First-principles data

Task: estimate the MACE-MPA-0 (machine-learned potential) result for Zn5S2SeTe2 in C222.
Answer: E_f -0.62 eV/atom

Task: estimate the PBE result for AlCu₂W in Fm3̄m, cubic (remark: doubtful).
Answer: E_f 0.32 eV/atom

Task: estimate the MACE-MPA-0 (machine-learned potential) result for Cr₃MnSi₄ in R3, rhombohedral.
Answer: E_f -0.36 eV/atom

Task: estimate the PBEsol result for ilmenite cadmium metastannate.
Answer: E_f -1.51 eV/atom